According to PBEsol, neutral antisite Pt on the Y sublattice (site 2 of 2) in tetragonal Pt$_{12}$TaY$_3$ in P4/mmm (32-atom cell, from the pure elements) has a defect formation energy of 4.53 eV.